{"formula": "Ge1 Ir1 Li2 Mg1", "sg": "R3m", "xc": "GGA-PBE", "enthalpy of formation [eV atom⁻¹]": -0.40}